Simulation summary

ScNi2Si2 in I4/mmm by HSE06 (remark: not checked against measurements) → product ρλ of resistivity and mean free path (constant mean free path, along a) 11.8 ×10⁻¹⁶ Ω m², product ρλ of resistivity and mean free path (constant mean free path, along c) 6.24 ×10⁻¹⁶ Ω m², product ρλ of resistivity and mean free path (constant mean free path, averaged over directions) 9.12 ×10⁻¹⁶ Ω m²
LiPdGa2 in Fm-3m, r2SCAN-optimized geometry by HSE06 → product ρλ of resistivity and mean free path (constant mean free path) 11.6 ×10⁻¹⁶ Ω m²
Nb5Ni4P4 in I4/m, r2SCAN-optimized geometry by LAK → product ρλ of resistivity and mean free path (constant mean free path, along a) 25.0 ×10⁻¹⁶ Ω m², product ρλ of resistivity and mean free path (constant mean free path, along c) 21.2 ×10⁻¹⁶ Ω m², product ρλ of resistivity and mean free path (constant mean free path, from the conductivity's mean over directions) 23.6 ×10⁻¹⁶ Ω m²
D019 ZrNi3, r2SCAN-optimized geometry by LAK → product ρλ of resistivity and mean free path (constant mean free path, along a) 60.8 ×10⁻¹⁶ Ω m², product ρλ of resistivity and mean free path (constant mean free path, along c) 20.8 ×10⁻¹⁶ Ω m², product ρλ of resistivity and mean free path (constant mean free path, from the conductivity's mean over directions) 37.0 ×10⁻¹⁶ Ω m²
B2 LuAu in Pm-3m, r2SCAN structure by r²SCAN → product ρλ of resistivity and mean free path (constant mean free path) 11.0 ×10⁻¹⁶ Ω m²
filled skutterudite BaOs4Sb12, r2SCAN-optimized geometry by r²SCAN + spin-orbit coupling → product ρλ of resistivity and mean free path (constant mean free path) 39.0 ×10⁻¹⁶ Ω m²
LaNiGa2 in Cmmm, r2SCAN-relaxed structure, a < c < b by PBEsol → product ρλ of resistivity and mean free path (constant mean free path, along a) 10.7 ×10⁻¹⁶ Ω m², product ρλ of resistivity and mean free path (constant mean free path, along b) 39.2 ×10⁻¹⁶ Ω m², product ρλ of resistivity and mean free path (constant mean free path, along c) 9.39 ×10⁻¹⁶ Ω m², product ρλ of resistivity and mean free path (constant mean free path, from the conductivity's mean over directions) 13.3 ×10⁻¹⁶ Ω m²
IrGe4 in P3_121, r2SCAN-optimized geometry by r²SCAN + spin-orbit coupling → product ρλ of resistivity and mean free path (constant mean free path, along a) 79.7 ×10⁻¹⁶ Ω m², product ρλ of resistivity and mean free path (constant mean free path, along c) 23.5 ×10⁻¹⁶ Ω m², product ρλ of resistivity and mean free path (constant mean free path, from the conductivity's mean over directions) 44.4 ×10⁻¹⁶ Ω m²
TiIrSi in Pnma, r2SCAN structure, axes b < a < c by r²SCAN + spin-orbit coupling → product ρλ of resistivity and mean free path (constant mean free path, along a) 24.9 ×10⁻¹⁶ Ω m², product ρλ of resistivity and mean free path (constant mean free path, along b) 17.4 ×10⁻¹⁶ Ω m², product ρλ of resistivity and mean free path (constant mean free path, along c) 16.4 ×10⁻¹⁶ Ω m², product ρλ of resistivity and mean free path (constant mean free path, from the conductivity's mean over directions) 18.9 ×10⁻¹⁶ Ω m²
ZrP in Fm-3m by RPBE (remark: not checked against measurements) → product ρλ of resistivity and mean free path (constant mean free path) 9.66 ×10⁻¹⁶ Ω m²
CaPdIn2 in Cmcm, r2SCAN-relaxed structure, a < c < b by r²SCAN → product ρλ of resistivity and mean free path (constant mean free path, along a) 15.9 ×10⁻¹⁶ Ω m², product ρλ of resistivity and mean free path (constant mean free path, along b) 21.2 ×10⁻¹⁶ Ω m², product ρλ of resistivity and mean free path (constant mean free path, along c) 12.4 ×10⁻¹⁶ Ω m², product ρλ of resistivity and mean free path (constant mean free path, from the conductivity's mean over directions) 15.8 ×10⁻¹⁶ Ω m²
LiIr in P-6m2 by r²SCAN (remark: not checked against measurements) → product ρλ of resistivity and mean free path (constant mean free path, along a) 5.35 ×10⁻¹⁶ Ω m², product ρλ of resistivity and mean free path (constant mean free path, along c) 963 ×10⁻¹⁶ Ω m², product ρλ of resistivity and mean free path (constant mean free path, averaged over directions) 8.00 ×10⁻¹⁶ Ω m²
LuNiGa2 in Cmcm, r2SCAN-relaxed structure, a < c < b by HSE06 → product ρλ of resistivity and mean free path (constant mean free path, along a) 11.8 ×10⁻¹⁶ Ω m², product ρλ of resistivity and mean free path (constant mean free path, along b) 19.2 ×10⁻¹⁶ Ω m², product ρλ of resistivity and mean free path (constant mean free path, along c) 19.8 ×10⁻¹⁶ Ω m², product ρλ of resistivity and mean free path (constant mean free path, from the conductivity's mean over directions) 16.0 ×10⁻¹⁶ Ω m²
YNiP in P6_3/mmc, r2SCAN-optimized geometry by HSE06 → product ρλ of resistivity and mean free path (constant mean free path, along a) 18.0 ×10⁻¹⁶ Ω m², product ρλ of resistivity and mean free path (constant mean free path, along c) 20.3 ×10⁻¹⁶ Ω m², product ρλ of resistivity and mean free path (constant mean free path, from the conductivity's mean over directions) 18.7 ×10⁻¹⁶ Ω m²
LuCd2 in P6/mmm by r²SCAN (remark: not checked against measurements; the phonons aren't converged; the lattice has imaginary phonons at 295 K in one or more functionals) → product ρλ of resistivity and mean free path (constant mean free path, along a) 13.2 ×10⁻¹⁶ Ω m², product ρλ of resistivity and mean free path (constant mean free path, along c) 7.57 ×10⁻¹⁶ Ω m², product ρλ of resistivity and mean free path (constant mean free path, averaged over directions) 10.6 ×10⁻¹⁶ Ω m²
YPdGe in Imm2, r2SCAN-relaxed structure, a < c < b by r²SCAN → product ρλ of resistivity and mean free path (constant mean free path, along a) 14.3 ×10⁻¹⁶ Ω m², product ρλ of resistivity and mean free path (constant mean free path, along b) 49.0 ×10⁻¹⁶ Ω m², product ρλ of resistivity and mean free path (constant mean free path, along c) 41.3 ×10⁻¹⁶ Ω m², product ρλ of resistivity and mean free path (constant mean free path, from the conductivity's mean over directions) 26.2 ×10⁻¹⁶ Ω m²